DFT results

DFT (r2SCAN) predicts that hexagonal ZrPtIn (P-62c, No. 190) has a computed bandgap of 0.00 eV. DFT (r2SCAN) gives tetragonal NaTi2SbO6 (P4mm, No. 99) a computed bandgap of 2.16 eV. DFT (r2SCAN) predicts that Ac2AgAu3 (Pmm2) has a computed bandgap of 0.00 eV. hybrid DFT (HSE06) gives Sm3CuSiS7 (P63) (remark: 4f levels left out) a computed bandgap of 2.58 eV. hybrid DFT (HSE06) gives monoclinic C16H12N2O5Pb (C2/c, No. 15) a computed bandgap of 3.20 eV. hybrid DFT (HSE06) gives monoclinic C16H17NSi (P2_1/m, No. 11) a computed bandgap of 3.70 eV. DFT (r2SCAN) predicts that tetragonal Ti4AlBi2 (I4/mcm, No. 140) has a computed bandgap of 0.00 eV. r²SCAN+U+rVV10 gives monoclinic PbFe(TeO3)2 (C2/c, No. 15) a computed bandgap of 1.86 eV. hybrid DFT (HSE06) gives monoclinic Sc2Ti4O9 (Cc, No. 9) a computed bandgap of 2.11 eV. r²SCAN+rVV10 gives monoclinic La4BiSb2Te (P2/m, No. 10) a computed bandgap of 0.00 eV. DFT (r2SCAN) gives orthorhombic Ti3TaZn2 (Pmmm, No. 47) a computed bandgap of 0.00 eV. hybrid DFT (HSE06) gives Ba3UZrS6 (R-3c) a computed bandgap of 0.61 eV. hybrid DFT (HSE06) predicts that SrMnP2O7 (P21/c) has a computed bandgap of 5.44 eV. hybrid DFT (HSE06) predicts that 3R-MoTe2 (R3m) has a computed bandgap of 1.24 eV. In experiments on MoTe2 (P63/mmc), the band gap is 1.0 eV (single crystal, resistivity versus temperature). hybrid DFT (HSE06) gives monoclinic ordered Rb1.5Na0.5FeCl4 (C2/m, No. 12) a computed bandgap of 3.70 eV. hybrid DFT (HSE06) gives monoclinic LaNpO5 (C2/c, No. 15) a computed bandgap of 3.06 eV. hybrid DFT (HSE06) predicts that triclinic CH2N4 (P1, No. 1) has a computed bandgap of 6.53 eV. DFT (r2SCAN) gives Fr2TiTe3O12 (R-3m) a computed bandgap of 2.27 eV. hybrid DFT (HSE06) gives triclinic C8H6BCl2N (P-1, No. 2) a computed bandgap of 3.79 eV. r²SCAN+rVV10 gives monoclinic Tl6OSe2 (C2/m, No. 12) a computed bandgap of 0.07 eV. hybrid DFT (HSE06) gives Hg2GeO4 (Fddd) a computed bandgap of 2.48 eV. hybrid DFT (HSE06) predicts that Tl2EuP4O12 (I-4) has a computed bandgap of 1.98 eV. hybrid DFT (HSE06) gives monoclinic LiAgPuS3 (P2_1/m, No. 11) a computed bandgap of 1.01 eV. DFT (r2SCAN) predicts that tetragonal Fe2NiPt (I4/mmm, No. 139) has a computed bandgap of 0.00 eV. hybrid DFT (HSE06) gives monoclinic RbLiUTe3 (P2_1/m, No. 11) a computed bandgap of 1.55 eV. DFT (r2SCAN) gives monoclinic iron ditelluride (C2/m, No. 12) a computed bandgap of 0.00 eV. Experiment gives FeTe2 (marcasite, Pnnm) a band gap of 0.92 eV (polycrystal, thermal gap, from data above 600 K). hybrid DFT (HSE06) predicts that orthorhombic GeTeSe (Pmm2, No. 25) has a computed bandgap of 0.00 eV. DFT (r2SCAN) gives PtCrTiO6 (P42nm) a computed bandgap of 0.00 eV. r²SCAN+rVV10 predicts that monoclinic Cs2Cu2GeBr6 (C2/m, No. 12) has a computed bandgap of 1.14 eV. DFT (r2SCAN) gives Ti6CoNi (I4/mmm) a computed bandgap of 0.00 eV. hybrid DFT (HSE06) gives orthorhombic Ga4HCl6 (Pmn2_1, No. 31) a computed bandgap of 4.27 eV. hybrid DFT (HSE06) gives PaP2O6F2 (P-3m1) a computed bandgap of 3.57 eV.